Relaxed structures from a DFT study of interstitial O near the interface of amorphous HfO2 on amorphous Al2O3

They can include metastable forms and reference structures, such as a clean host or a free molecule. Learned potentials proposed many of the starting structures, and made any amorphous part.

A periodic cell (Al52Hf40O159), relaxed in HSE06:
251
Lattice="11 0 0 0 11 0 0 0 23.3476" pbc="T T T"
Al 3.31 7.177 0.006
O 0.755 4.534 0.152
Hf 0.047 6.57 0.237
Hf 1.188 9.523 0.34
Hf 4.693 2.307 0.432
O 2.403 0.194 0.525
O 9.67 3.088 0.512
O 3.759 5.469 0.52
O 7.141 7.271 0.616
Hf 8.164 1.855 0.793
Hf 4.522 10.003 0.961
O 10.063 8.247 1.149
Hf 8.073 8.954 1.07
O 1.743 7.625 1.153
O 4.423 7.834 1.322
O 8.591 10.998 1.468
O 7.461 4.988 1.585
O 0.995 1.961 1.685
O 6.323 9.834 1.786
Hf 5.343 5.823 1.855
O 4.394 1.158 1.998
O 5.054 3.763 1.958
O 10.176 5.653 2.011
Hf 0.074 3.792 2.153
O 0.874 9.878 2.348
O 7.051 1.767 2.609
O 3.423 9.943 2.62
Hf 2.351 0.736 2.75
Hf 2.894 8.005 3.049
O 1.627 4.426 3.073
Hf 10.661 8.354 3.151
O 8.449 9.039 3.155
Hf 8.431 5.275 3.318
O 3.894 6.283 3.311
Hf 7.404 10.9 3.353
O 9.544 3.503 3.54
O 6.6 6.467 3.499
Hf 5.292 2.643 3.665
O 1.18 7.208 3.694
O 3.484 1.839 4.135
O 9.422 6.97 4.189
O 7.095 3.979 4.341
O 8.969 0.583 4.484
O 1.269 0.866 4.452
O 4.52 4.245 4.608
Hf 2.611 5.168 4.617
Hf 7.47 7.939 4.73
O 6.37 9.759 4.709
O 3.237 8.55 4.923
O 10.767 9.169 4.982
Hf 8.39 2.526 5.064
O 6.46 1.583 5.164
Hf 10.768 0.12 5.486
O 1.909 3.529 5.591
Hf 5.729 5.566 5.638
O 7.755 6.059 5.765
O 5.769 7.596 5.858
Hf 4.65 9.293 6.001
O 4.182 0.275 6.075
Hf 2.628 1.633 6.096
O 1.325 6.067 6.055
Hf 10.512 7.2 6.11
O 10.278 2.087 6.202
O 10.059 5.115 6.173
O 8.579 8.619 6.223
O 3.815 5.891 6.443
O 1.402 0.032 6.836
O 8.113 3.192 6.924
O 4.355 2.831 6.995
Hf 0.642 4.144 7.032
Hf 5.656 1.249 7.186
O 0.91 8.211 7.33
O 9.896 10.632 7.404
O 7.733 0.832 7.536
O 6.284 5.028 7.526
Hf 8.427 5.127 7.51
Hf 7.928 9.842 7.586
Hf 2.562 6.96 7.65
O 5.887 10.127 7.66
O 1.599 2.436 7.839
O 3.704 8.705 7.819
O 9.566 6.958 7.892
Hf 9.428 1.814 8.103
O 10.072 3.816 8.444
O 1.509 5.349 8.415
Hf 0.625 9.946 8.366
O 3.861 0.808 8.636
Hf 4.895 4.03 8.608
O 6.004 2.366 8.927
O 4.112 5.887 9.266
O 10.965 0.807 9.387
O 8.404 9.243 9.376
Hf 4.284 9.959 9.387
Hf 2.211 1.663 9.608
O 8.404 5.483 9.576
O 3.221 3.502 9.698
O 2.12 10.359 9.717
O 2.294 7.318 9.946
Hf 9.414 7.345 9.902
O 0.006 8.672 9.931
O 8.889 2.208 10.041
O 5.778 8.475 9.983
Hf 2.216 5.206 10.288
O 5.87 10.976 10.363
O 0.824 3.736 10.53
Hf 9.609 4.061 10.552
O 5.662 3.988 10.804
Hf 4.474 7.177 10.808
Hf 5.597 1.912 10.886
O 10.593 6.043 10.995
Hf 7.222 9.626 11.036
O 3.721 1.466 11.237
O 3.644 9.016 11.212
Hf 10.186 0.868 11.333
Hf 1.544 8.944 11.342
O 8.273 7.84 11.496
O 1.298 1.412 11.575
O 8.241 0.267 11.762
O 3.262 5.936 11.987
O 6.038 6.51 12.028
O 8.268 4.53 12.107
Al 6.521 4.797 12.07
O 10.979 10.117 12.103
O 10.221 2.746 12.164
Al 0.955 3.122 12.209
Al 2.759 1.157 12.726
O 6.452 2.037 12.717
Al 0.047 6.213 12.681
O 1.239 7.474 12.792
O 0.915 4.749 13.006
Al 7.237 7.458 12.958
O 6.702 9.187 12.961
O 2.111 10.436 13.224
Al 8.074 1.234 13.357
O 2.274 2.806 13.392
O 4.244 0.6 13.646
Al 2.802 6.571 13.621
O 9.811 0.705 13.659
O 9.649 5.942 13.775
O 6.579 4.609 13.865
Al 0.318 10.639 13.889
Al 8.368 4.42 14.004
O 8.707 6.983 13.976
O 3.515 8.195 14.014
Al 5.605 1.509 14.211
O 8.583 2.713 14.3
Al 3.544 10.018 14.298
O 4.36 5.857 14.509
O 6.973 0.415 14.553
Al 1.551 4.064 14.669
Al 6.737 9.637 14.71
O 6.563 7.504 14.774
O 0.826 1.17 14.903
Al 10.21 2.087 14.888
Al 5.375 4.592 15.137
O 1.948 5.833 15.062
Al 4.789 7.546 15.086
O 10.79 9.6 15.216
O 10.823 3.799 15.253
O 5.219 2.782 15.398
O 5.074 9.544 15.366
O 8.179 9.202 15.644
O 8.393 5.133 15.775
Al 8.191 7.332 15.816
O 3.023 10.841 15.792
O 2.387 3.192 15.998
Al 2.146 1.353 16.051
O 9.623 1.211 16.314
O 9.928 7.064 16.31
Al 10.223 5.181 16.394
Al 9.282 10.418 16.364
Al 0.005 8.439 16.533
O 4.222 7.327 16.734
Al 2.262 6.258 16.81
O 5.819 4.882 16.879
Al 4.307 10.327 17.009
Al 5.497 2.4 17.179
O 1.58 7.91 17.166
Al 7.611 4.686 17.327
O 0.719 5.463 17.315
O 5.289 0.727 17.393
O 7.232 2.864 17.378
O 7.323 7.141 17.439
O 7.991 0.003 17.615
Al 8.504 1.673 17.56
O 10.326 9.717 17.637
O 2.455 1.56 17.758
Al 2.514 3.396 17.79
Al 5.591 7.621 17.806
O 9.579 4.386 17.924
O 3.167 5.17 17.91
O 5.487 9.335 18.021
O 2.926 10.08 18.206
O 4.391 3.171 18.421
Al 4.879 4.985 18.453
Al 2.093 8.661 18.685
Al 6.817 10.287 18.671
O 1.149 3.546 18.958
Al 0.14 5.047 19.003
O 9.13 2.062 19.13
O 7.608 5.14 19.065
O 5.304 6.585 19.169
Al 7.992 6.992 19.238
Al 10.679 10.389 19.237
Al 2.667 0.519 19.255
O 9.706 6.898 19.505
O 7.614 8.883 19.466
O 0.842 0.641 19.573
Al 8.808 3.851 19.575
O 0.658 8.996 19.674
O 1.103 6.262 19.943
O 3.04 7.935 19.948
O 6.689 0.442 20.093
Al 0.989 2.316 20.207
O 2.741 2.004 20.292
O 5.342 4.452 20.27
Al 3.965 3.227 20.387
Al 10.988 7.559 20.447
O 9.432 10.792 20.387
Al 8.252 1.291 20.518
O 10.252 4.236 20.544
O 3.773 10.66 20.534
O 7.819 3.05 20.842
Al 2.676 6.324 20.768
Al 5.722 6.113 20.97
O 7.253 7.014 20.975
O 2.974 4.551 21.118
Al 3.974 8.905 21.135
Al 7.24 8.751 21.18
Al 5.273 0.326 21.251
O 5.057 2.267 21.425
O 5.655 9.396 21.538
Al 6.377 3.513 21.632
O 4.319 6.987 21.708
O 0.481 2.435 21.92
Al 9.531 10.649 22.13
O 0.056 8.086 22.159
O 8.472 1.036 22.301
Al 10.372 3.89 22.352
O 6.403 5.123 22.394
O 1.937 6.367 22.42
O 8.374 9.332 22.422
O 9.441 5.549 22.727
O 3.121 8.99 22.779
Al 2.506 4.59 22.892
O 0.062 10.96 22.887
O 5.166 0.418 23.029
O 2.827 2.831 23.234
Al 1.352 1.591 23.291
O 6.618 2.751 23.293
Al 7.776 5.74 23.33

A periodic cell (Al52Hf40O159), relaxed in HSE06:
251
Lattice="11 0 0 0 11 0 0 0 23.3476" pbc="T T T"
Al 3.313 7.174 0.006
O 0.758 4.531 0.152
Hf 0.05 6.567 0.238
Hf 1.191 9.521 0.339
Hf 4.696 2.303 0.432
O 2.406 0.191 0.524
O 9.673 3.084 0.512
O 3.762 5.466 0.52
O 7.144 7.267 0.616
Hf 8.167 1.852 0.793
Hf 4.525 9.999 0.961
O 10.065 8.243 1.149
Hf 8.076 8.95 1.07
O 1.746 7.623 1.153
O 4.426 7.831 1.322
O 8.594 10.994 1.468
O 7.464 4.984 1.585
O 0.998 1.958 1.685
O 6.325 9.831 1.787
Hf 5.346 5.819 1.854
O 4.397 1.154 1.997
O 5.057 3.759 1.957
O 10.178 5.649 2.01
Hf 0.077 3.789 2.153
O 0.876 9.876 2.347
O 7.055 1.764 2.608
O 3.425 9.939 2.62
Hf 2.354 0.733 2.749
Hf 2.897 8.001 3.049
O 1.63 4.423 3.073
Hf 10.663 8.353 3.151
O 8.452 9.036 3.155
Hf 8.434 5.271 3.317
O 3.897 6.279 3.311
Hf 7.407 10.897 3.353
O 9.547 3.5 3.54
O 6.603 6.463 3.499
Hf 5.295 2.639 3.664
O 1.182 7.207 3.694
O 3.487 1.836 4.135
O 9.425 6.967 4.188
O 7.098 3.975 4.34
O 8.972 0.58 4.483
O 1.273 0.863 4.451
O 4.523 4.241 4.608
Hf 2.615 5.164 4.617
Hf 7.474 7.936 4.73
O 6.374 9.755 4.709
O 3.24 8.545 4.923
O 10.769 9.166 4.982
Hf 8.393 2.523 5.063
O 6.463 1.579 5.163
Hf 10.771 0.117 5.485
O 1.913 3.524 5.59
Hf 5.733 5.562 5.636
O 7.759 6.055 5.764
O 5.773 7.593 5.858
Hf 4.653 9.289 6
O 4.185 0.271 6.074
Hf 2.632 1.629 6.095
O 1.329 6.063 6.054
Hf 10.516 7.196 6.108
O 10.282 2.084 6.202
O 10.063 5.111 6.172
O 8.582 8.615 6.223
O 3.819 5.887 6.443
O 1.405 0.028 6.836
O 8.117 3.188 6.924
O 4.359 2.827 6.994
Hf 0.646 4.14 7.031
Hf 5.66 1.246 7.184
O 0.914 8.208 7.329
O 9.899 10.629 7.404
O 7.737 0.828 7.534
O 6.288 5.024 7.524
Hf 8.431 5.123 7.508
Hf 2.566 6.957 7.649
Hf 7.931 9.839 7.585
O 5.891 10.123 7.66
O 1.602 2.432 7.839
O 3.707 8.701 7.819
O 9.571 6.953 7.891
Hf 9.432 1.81 8.102
O 10.076 3.813 8.443
O 1.514 5.345 8.413
Hf 0.628 9.942 8.365
O 3.864 0.804 8.636
Hf 4.899 4.025 8.606
O 6.008 2.361 8.926
O 4.116 5.883 9.265
O 10.969 0.804 9.386
O 8.407 9.24 9.375
Hf 4.287 9.955 9.387
Hf 2.215 1.658 9.607
O 8.406 5.479 9.574
O 3.226 3.497 9.697
O 2.122 10.355 9.717
O 2.298 7.313 9.945
Hf 9.416 7.341 9.901
O 0.009 8.668 9.93
O 8.892 2.204 10.04
O 5.781 8.472 9.983
Hf 2.223 5.202 10.286
O 5.873 10.973 10.362
O 0.829 3.735 10.53
Hf 9.612 4.059 10.551
O 5.666 3.985 10.803
Hf 4.477 7.174 10.807
Hf 5.6 1.909 10.884
O 10.593 6.04 10.997
Hf 7.225 9.623 11.036
O 3.723 1.461 11.236
O 3.646 9.012 11.211
Hf 10.189 0.865 11.332
Hf 1.547 8.94 11.341
O 8.275 7.836 11.495
O 1.3 1.409 11.575
O 8.244 0.264 11.761
O 3.265 5.933 11.986
O 6.041 6.506 12.027
O 8.271 4.526 12.107
Al 6.524 4.794 12.069
O 10.982 10.113 12.102
O 10.224 2.743 12.163
Al 0.958 3.12 12.208
Al 2.761 1.154 12.726
O 6.455 2.033 12.716
Al 0.05 6.209 12.681
O 1.242 7.47 12.791
O 0.917 4.745 13.007
Al 7.24 7.455 12.957
O 6.705 9.184 12.96
O 2.114 10.433 13.223
Al 8.077 1.23 13.356
O 2.277 2.803 13.391
O 4.247 0.597 13.646
Al 2.804 6.567 13.62
O 9.814 0.702 13.658
O 9.651 5.939 13.775
O 6.582 4.606 13.864
Al 0.321 10.636 13.888
Al 8.371 4.417 14.003
O 8.71 6.981 13.975
O 3.518 8.191 14.013
Al 5.607 1.505 14.21
O 8.586 2.709 14.299
Al 3.547 10.014 14.297
O 4.363 5.853 14.508
O 6.976 0.412 14.552
Al 1.554 4.061 14.669
Al 6.74 9.633 14.71
O 6.566 7.501 14.773
O 0.829 1.167 14.902
Al 10.212 2.083 14.887
Al 5.378 4.59 15.136
O 1.951 5.83 15.062
Al 4.792 7.543 15.085
O 10.793 9.597 15.216
O 10.826 3.796 15.253
O 5.222 2.779 15.397
O 5.077 9.541 15.366
O 8.181 9.198 15.643
O 8.396 5.13 15.774
Al 8.194 7.329 15.815
O 3.025 10.837 15.791
O 2.389 3.188 15.998
Al 2.148 1.349 16.051
O 9.625 1.207 16.313
O 9.931 7.061 16.309
Al 10.226 5.178 16.393
Al 9.285 10.414 16.363
Al 0.008 8.436 16.533
O 4.224 7.323 16.734
Al 2.266 6.255 16.809
O 5.822 4.878 16.878
Al 4.31 10.323 17.009
Al 5.501 2.396 17.179
O 1.583 7.907 17.166
Al 7.614 4.683 17.327
O 0.722 5.46 17.315
O 5.291 0.724 17.391
O 7.235 2.86 17.377
O 7.326 7.137 17.438
O 7.994 -0.001 17.614
Al 8.506 1.669 17.56
O 10.329 9.714 17.637
O 2.458 1.557 17.757
Al 2.517 3.393 17.79
Al 5.594 7.617 17.806
O 9.582 4.383 17.923
O 3.17 5.166 17.909
O 5.49 9.331 18.02
O 2.93 10.077 18.206
O 4.394 3.167 18.42
Al 4.882 4.981 18.453
Al 2.095 8.658 18.684
Al 6.821 10.283 18.671
O 1.152 3.543 18.957
Al 0.143 5.044 19.003
O 9.133 2.059 19.13
O 7.611 5.137 19.065
O 5.307 6.582 19.169
Al 7.995 6.988 19.237
Al 10.681 10.386 19.237
Al 2.67 0.515 19.255
O 9.71 6.894 19.504
O 7.618 8.879 19.465
O 0.845 0.638 19.572
Al 8.811 3.847 19.575
O 0.661 8.993 19.674
O 1.106 6.258 19.942
O 3.043 7.932 19.948
O 6.692 0.438 20.093
Al 0.992 2.313 20.207
O 2.744 2.001 20.291
O 5.345 4.448 20.269
Al 3.968 3.223 20.387
Al 10.991 7.556 20.447
O 9.435 10.789 20.387
Al 8.255 1.288 20.518
O 10.255 4.232 20.543
O 3.776 10.656 20.534
O 7.822 3.047 20.842
Al 2.679 6.321 20.768
Al 5.725 6.109 20.97
O 7.256 7.01 20.975
O 2.977 4.548 21.118
Al 3.977 8.902 21.135
Al 7.243 8.747 21.179
Al 5.276 0.322 21.25
O 5.06 2.264 21.424
O 5.658 9.393 21.536
Al 6.38 3.509 21.632
O 4.322 6.984 21.707
O 0.484 2.432 21.92
Al 9.533 10.645 22.129
O 0.059 8.082 22.159
O 8.475 1.032 22.3
Al 10.375 3.887 22.352
O 6.406 5.119 22.394
O 1.94 6.364 22.42
O 8.377 9.328 22.422
O 9.444 5.545 22.726
O 3.124 8.987 22.779
Al 2.509 4.587 22.892
O 0.064 10.956 22.886
O 5.169 0.414 23.028
O 2.83 2.828 23.234
Al 1.355 1.589 23.291
O 6.621 2.747 23.293
Al 7.779 5.737 23.33

A periodic cell (Al52Hf40O159, charge -1, net moment 1 μB), relaxed in HSE06:
251
Lattice="11 0 0 0 11 0 0 0 23.3476" pbc="T T T"
O 0.756 4.528 0.146
Hf 0.034 6.56 0.253
Hf 1.184 9.514 0.315
Hf 4.693 2.309 0.438
O 2.403 0.184 0.503
O 9.673 3.075 0.498
O 3.753 5.462 0.502
O 7.119 7.259 0.614
Hf 8.161 1.848 0.795
Hf 4.497 10.006 0.949
O 1.74 7.619 1.123
O 10.02 8.218 1.141
Hf 8.04 8.951 1.068
O 4.408 7.832 1.309
O 8.582 10.991 1.456
O 7.45 4.968 1.572
O 0.994 1.956 1.669
O 6.299 9.843 1.762
Hf 5.324 5.825 1.856
O 4.377 1.148 1.989
O 5.04 3.762 1.958
O 10.156 5.626 1.993
Hf 0.057 3.779 2.154
O 0.845 9.871 2.312
O 7.016 1.76 2.571
O 3.395 9.936 2.606
Hf 2.337 0.737 2.746
Hf 2.85 7.997 3.029
O 1.606 4.428 3.062
Hf 10.611 8.389 3.139
O 8.404 9.042 3.146
Hf 8.397 5.256 3.312
O 3.852 6.274 3.288
Hf 7.36 10.906 3.357
O 9.522 3.48 3.518
O 6.574 6.456 3.47
O 1.117 7.225 3.638
Hf 5.28 2.641 3.669
O 3.46 1.852 4.115
O 9.366 6.962 4.156
O 7.076 3.954 4.324
O 1.241 0.86 4.426
O 8.946 0.581 4.452
O 4.497 4.242 4.615
Hf 2.587 5.161 4.622
O 6.299 9.734 4.647
Hf 7.41 7.931 4.715
O 3.156 8.542 4.899
O 10.695 9.181 4.958
O 6.452 1.538 5.116
Hf 8.371 2.511 5.055
Hf 10.739 0.123 5.476
O 1.885 3.514 5.572
Hf 5.661 5.559 5.687
O 7.697 6.049 5.764
O 5.71 7.589 5.824
O 4.153 0.273 6.03
O 1.234 6.066 5.996
Hf 4.591 9.288 5.96
Hf 2.617 1.633 6.095
O 10.001 5.059 6.135
Hf 10.406 7.166 6.063
O 10.244 2.077 6.187
O 8.51 8.606 6.216
O 3.742 5.935 6.405
O 1.374 0.022 6.803
O 8.057 3.147 6.92
O 4.343 2.811 7.033
Hf 0.612 4.103 7.018
Hf 5.607 1.227 7.207
O 0.782 8.225 7.26
O 9.846 10.628 7.383
O 6.226 5.002 7.542
Hf 8.38 5.081 7.492
O 7.676 0.798 7.556
Hf 2.405 7 7.572
Hf 7.87 9.81 7.624
O 5.838 10.077 7.594
O 3.616 8.689 7.74
O 1.59 2.394 7.827
O 9.506 6.901 7.842
Hf 9.379 1.78 8.103
O 1.633 5.239 8.311
Hf 0.583 9.96 8.343
O 10.063 3.783 8.421
O 3.874 0.716 8.604
Hf 4.916 4.022 8.762
O 5.992 2.312 8.959
Hf 4.287 9.818 9.342
O 10.932 0.788 9.36
O 8.319 9.225 9.405
O 8.36 5.423 9.537
O 4.227 5.867 9.527
Hf 2.284 1.618 9.576
O 3.191 3.477 9.689
O 1.997 7.271 9.734
O 2.085 10.317 9.693
Hf 9.361 7.32 9.845
O 5.762 8.359 9.819
O 10.896 8.722 9.889
O 8.852 2.194 10.011
Hf 2.282 5.304 10.252
O 5.882 10.864 10.307
Hf 9.616 4.06 10.533
O 0.802 3.921 10.576
O 5.679 3.879 10.846
Hf 5.713 1.772 10.897
O 10.442 6.084 11.035
Hf 4.767 7.181 11.071
O 3.546 8.861 11.08
O 3.801 1.443 11.209
Hf 1.467 8.822 11.24
Hf 7.179 9.535 11.186
Hf 10.187 0.833 11.298
O 8.242 7.739 11.407
O 1.347 1.475 11.509
O 8.211 0.294 11.759
O 3.181 6.076 11.995
O 10.233 2.681 12.095
O 8.309 4.37 12.11
Al 6.576 4.612 12.134
O 6.266 6.354 12.147
O 0.03 10.12 12.089
Al 0.927 3.192 12.182
O 5.517 8.94 12.356
Al 2.79 1.206 12.684
O 6.513 2.071 12.752
Al 10.753 6.246 12.768
O 1.077 7.458 12.818
Al 7.61 7.26 13.038
O 0.666 4.768 13.117
O 7.532 9.083 13.218
O 2.172 10.501 13.232
O 2.263 2.893 13.345
Al 8.143 1.28 13.361
O 4.295 0.666 13.631
O 9.116 6.292 13.602
Al 2.675 6.654 13.622
O 9.86 0.707 13.671
O 6.624 4.497 13.932
Al 0.381 10.648 13.866
Al 8.415 4.488 14.022
O 3.461 8.192 14.09
Al 5.663 1.533 14.228
Al 3.643 10.021 14.226
O 8.675 2.756 14.322
O 4.399 5.84 14.474
O 7.042 0.446 14.581
Al 1.533 4.084 14.663
O 6.769 7.286 14.79
Al 6.922 9.666 14.753
O 0.889 1.18 14.906
Al 10.263 2.085 14.914
Al 4.888 7.513 15.005
O 1.959 5.834 15.071
Al 5.394 4.586 15.16
O 10.828 9.627 15.217
O 5.22 9.468 15.268
O 10.85 3.795 15.353
O 5.242 2.753 15.461
O 8.454 5.169 15.829
O 8.229 9.154 15.824
O 3.169 10.851 15.762
Al 8.217 7.292 15.941
Al 2.238 1.351 16.012
O 2.425 3.199 15.972
O 9.991 7.06 16.232
O 9.692 1.208 16.346
Al 10.273 5.172 16.445
Al 9.353 10.419 16.414
Al 0.063 8.442 16.501
O 4.289 7.3 16.676
Al 2.324 6.263 16.799
O 5.859 4.878 16.903
Al 4.361 10.302 17.005
Al 5.556 2.361 17.217
O 1.629 7.913 17.155
O 0.766 5.49 17.344
O 7.285 2.863 17.41
Al 7.637 4.696 17.364
O 5.396 0.67 17.467
O 7.353 7.098 17.509
Al 8.576 1.689 17.586
O 8.066 0.023 17.663
O 2.529 1.549 17.727
O 10.404 9.692 17.653
Al 2.555 3.385 17.763
Al 5.608 7.585 17.796
O 3.208 5.153 17.897
O 9.631 4.405 17.975
O 5.518 9.298 17.983
O 2.959 10.075 18.182
O 4.43 3.148 18.423
Al 4.908 4.964 18.461
Al 6.803 10.327 18.638
Al 2.116 8.664 18.679
O 1.191 3.525 18.94
Al 0.199 5.024 19.015
O 7.642 5.138 19.107
Al 2.697 0.514 19.233
O 9.188 2.077 19.163
O 5.308 6.572 19.171
Al 8 7.009 19.284
Al 10.71 10.377 19.254
O 0.872 0.641 19.538
O 9.706 6.967 19.539
O 7.594 8.91 19.463
Al 8.847 3.862 19.607
O 0.71 9.004 19.705
O 1.118 6.271 19.94
O 3.071 7.927 19.928
O 6.705 0.45 20.1
Al 1.01 2.303 20.199
O 2.76 1.991 20.282
O 5.354 4.444 20.267
Al 3.977 3.219 20.386
O 9.462 10.788 20.397
Al 8.275 1.287 20.522
Al 0.014 7.571 20.466
O 3.794 10.655 20.51
O 10.3 4.251 20.555
Al 2.695 6.323 20.763
O 7.848 3.05 20.856
Al 5.729 6.108 20.971
O 7.243 7.035 20.987
O 2.981 4.545 21.103
Al 3.983 8.904 21.128
Al 7.234 8.776 21.172
Al 5.282 0.331 21.25
O 5.072 2.263 21.413
Al 6.393 3.504 21.63
O 5.652 9.404 21.55
O 4.323 6.98 21.702
O 0.492 2.425 21.906
Al 9.528 10.642 22.142
O 0.07 8.1 22.176
O 8.469 1.027 22.3
Al 10.385 3.884 22.356
O 6.415 5.117 22.379
O 1.935 6.358 22.402
O 8.368 9.33 22.42
O 9.437 5.546 22.718
O 3.116 8.985 22.756
Al 2.502 4.585 22.88
O 0.062 10.966 22.882
O 5.153 0.423 23.022
O 2.831 2.826 23.218
Al 1.354 1.581 23.282
O 6.617 2.746 23.286
Al 7.774 5.735 23.334
Al 3.302 7.171 23.344
